With r2SCAN+rVV10, we obtain for B1 lanthanum antimonide an incompressibility of 57 GPa. Measurements on it find a bulk modulus of 71.5 GPa. Calculations on the (111) facet of NaCa3MgFeSi4O14 [P1, #1] with r2SCAN+U yield a surface energy γ of 1.07 J m-2. Calculations on PtGa [P213] with the Boltzmann equation for a metal (on r2SCAN's electron-phonon coupling, with PBEsol's spin-orbit correction) yield an electron λ_mfp (300 K, r2SCAN, any SOC correction applied) of 9.5 nm, a ρph(300 K) from r2SCAN with any SOC correction of 34.64 μΩ cm, a line resistivity at 8 nm linewidth and 300 K (square cross-section, r2SCAN with any spin-orbit coupling correction) of 71.7 μΩ cm, an electron momentum relaxation time at room temperature (Drude model) of 16.5 fs, a ρ_max/ρ_min over directions (r2SCAN, SOC-corrected where applicable) of 1.00 and a phonon-limited resistivity at room temperature along the most conductive direction (r2SCAN, with any spin-orbit correction) of 34.64 μΩ cm. Calculations on Ba4Se3S [I4/mmm, #139] with G0W0 with spin-orbit coupling yield a computed energy gap of 3.51 eV. Calculations on Y4AgZn3 [R-3m] with r2SCAN+rVV10 yield an energy width of the hyperbolic regime of 0.00 eV, a chroma C* of 2, a L* colour parameter of 74, a CIELAB a* of 1, a CIELAB yellow-blue coordinate b* of 2 and a smallest principal plasma frequency ħω_p of 3.40 eV. Calculations on Sc3As2S [Immm] with r²SCAN yield an atomic volume of 19.6 Å³/atom. Calculations on BaBiO(BO3) [Pnma, #62] with r2SCAN+rVV10 yield a ρ_calc of 6.63 g/cm3, an energy relative to competing phases of -14 meV atom⁻¹ and an E_coh of 5.66 eV/atom. With r2SCAN+rVV10, we obtain for Li3Ag2 [P4/mmm, #123] a formation energy of -0.10 eV/atom. Calculations on V2RuN [P6_3/mmc, #194] with PBEsol with the coupling to phonons yield a Sommerfeld coefficient of 7.89 mJ/(mol K²). With r²SCAN, we obtain for the (10-14) facet of MgIn2N2 [R-3m, #166] a valence band maximum below the vacuum level of 4.07 eV. Calculations on Zr2CoAl8 [P4/mmm, #123] with r²SCAN yield an atomic volume of 16.4 Å³/atom. With r²SCAN, we obtain for Tm12Fe3In2 [I4/mmm, #139] an atomic volume of 25.5 Å³/atom. With HSE06, we obtain for Ba8HfTi7O24 [I4mm] a computed energy gap of 3.39 eV. With r²SCAN, we obtain for Sr2GaIrO6 [C2/m] a ρ_calc of 7.41 g/cm3, an energy relative to competing phases of 18 meV atom⁻¹, an E_coh of 5.18 eV/atom and a total DOS at the Fermi energy of 0.35 per eV per atom. With Boltzmann equation in the hybrid HSE06, we obtain for Mn(SeO3)2 (manganese(IV) selenite) [P2_1/c, #14] (remark: without scattering by spins) a κph anisotropy ratio (max/min, 300 K, HSE06-BTE) of 2.44, a HSE06 Boltzmann-transport lattice thermal conductivity κl along the poorest-conducting direction at room temperature of 6.58 W/mK and an average lattice thermal conductivity at room temperature (HSE06) of 11.0 W/mK. Calculations on the (123) facet of SrLa5In6 [Immm, #71] with r²SCAN yield a surface energy γ of 0.81 J m-2. Calculations on Bi2TiO5 [Cmc2_1, #36] (compare: mixture) with GGA-PBEsol yield a volume V from the PBE functional revised for solids (PBEsol) of 15.09 Å³/atom and an energy of formation ΔEf (GGA-PBEsol) of -1.971 eV/atom. Calculations on Ho3PS2 [Immm, #71] with r²SCAN yield an incompressibility of 101 GPa. Calculations on Ag2MgGeTe4 [I-4, #82] (temperature: 900, bands: hse06, carriers: electrons, doping: 19) with phonons at Γ and the response to a field (r2SCAN) yield a static permittivity entered in the AMSET transport calculation of 11.8 and an effective POP energy of 21 meV. With HSE06, we obtain for CuHg2BSe4 [I-42m] a computed minimum direct energy gap of 0.85 eV. Calculations on Y3NiZn3Ge2 [P-62m, #189] with r²SCAN yield a clean-limit London penetration depth (r2SCAN, with any spin-orbit correction) of 83 nm, a coherence length ξ of the defect-free superconductor from r2SCAN, with any correction for spin-orbit interaction of 3516 nm, a product λ⟨ω²⟩ of EPC constant and mean square phonon frequency of 98.1 meV² and a logarithmic average phonon frequency ω_log in r2SCAN, including any spin-orbit correction of 14.8 meV. With r2SCAN+U, we obtain for NaRu2V3O12 [P-1, #2] an atomic volume of 13.3 Å³/atom. Calculations on MnSnF4 [P-1, #2] with r2SCAN+U yield a ρ_calc of 4.73 g/cm3 and an energy relative to competing phases of 18 meV atom⁻¹. Calculations on DyNbO4 [I41/a] with r²SCAN yield an atomic volume of 12.3 Å³/atom. With r2SCAN+rVV10, we obtain for the (110) facet of TiTe4 [P4/mcc, #124] a surface energy γ of 0.30 J m-2. With r2SCAN, without spin-orbit coupling, over all directions, we obtain for CsZr2(AsO4)3 [R-3c, #167] a me* of 6.14 m0. With r²SCAN, we obtain for CuHgSe2 [P2_1/c, #14] a formation energy of -0.12 eV/atom. Calculations on Cu3Ga3SiSe8 [P-4, #81] (temperature: 300, mass of: Se, mass: 127.6) with Boltzmann equation in r2SCAN, with Se's mass set to 127.6 yield a coherence fraction κC/(κP + κC) at room temperature from r2SCAN BTE calculations with one element's mass modified of 1.48 %, a Γ_4ph/Γ_total of heat-carrying phonons at room temperature (r2SCAN, BTE, mass of one element changed) of 11.6 %, a phonon mean free path at 50% cumulative lattice thermal conductivity at room temperature (BTE, r2SCAN, one element's mass changed) of 150.2 nm, a BTE-calculated LTC along the a axis at room temperature using r2SCAN with one element assigned a different mass of 6.23 W/mK, a phonon thermal conductivity along the b axis at room temperature from r²SCAN Boltzmann transport calculations with the mass of one atomic species modified of 6.23 W/mK and a c-axis lattice thermal conductivity at room temperature from the Boltzmann transport equation in r2SCAN with the atomic mass of one element altered of 7.19 W/mK. Calculations on MnFe2B4 [Immm, #71] with r²SCAN yield a maximum atomic magnetic moment μ_max of 2.41 Bohr magnetons, a magnetisation μ0M of 0.00 T, an unsigned degree of spin polarisation at EF of 0.00 % and a FM stabilisation energy against the most favourable competing order of -34 meV per magnetic atom. With r2SCAN's bands with HSE06+D3's correction to the gap (with spin-orbit coupling), we obtain for ottemannite tin sesquisulfide (temperature: 600, carriers: electrons, doping: 19) a computed energy gap including spin-orbit interaction of 1.05 eV. Measurements on Sn2S3 (Pnma) find a band gap of 1.1 eV (single crystal, 300 K, indirect, XPS and IPES). Calculations on Pd2Bi [I4/mmm, #139] with r2SCAN+rVV10 yield a formation energy of -0.24 eV/atom. With r²SCAN, we obtain for FeCo5Ga4 [R-3m, #166] an atomic volume of 11.6 Å³/atom.